Calculated properties

formula & space group & system & theory & remark & maximum stable defect charge q [e] & lowest stable q [e] \\
\hline
monoclinic HfO2 & P21/c & Lu on Hf's site next to W on Hf's site & DFT-HSE06 & shallow levels aren't counted & 1 & -2 \\
4H-silicon carbide & - & pair made of a silicon-on-carbon antisite and a silicon-on-carbon antisite & DFT-HSE06 & shallow levels aren't counted & 2 & 0 \\